First-principles data

Crystal; Space group; System; Theory; Remark; Electron affinity [eV]
Ga3P2As; I-4m2; (100) surface, 7.8 Å film; HSE06@PBE; -; 3.82
Al2GaP3(010) surface; #44; 11.6 Å slab; DFT-PBEsol; -; 4.41
Mo3S4Te2; -; neutral S vacancy (site 3 of 4) in a sheet, 27-atom cell; DFT (LDA); doubtful; 4.06
S2W; -; neutral S-on-W antisite in a sheet, 36-atom supercell; HSEsol; -; 4.80